Benchmark for hexagonal Y(OH)3 (P63/m)

Density: calculated: PBEsol 3.965 g/cm³; HSE06 3.85 g/cm³; r2SCAN 3.85 g/cm³; r2SCAN+rVV10 3.91 g/cm³; PBE 3.753 g/cm³ | expt.: 3.81 g/cm³ (hexagonal); 3.9 g/cm³
Lattice constant a: calculated: PBE 6.356 Å; PBEsol 6.227 Å; HSE06 6.295 Å; r2SCAN 6.268 Å | expt.: 6.24 Å (Y(OH)3 type); 6.268 Å (hexagonal)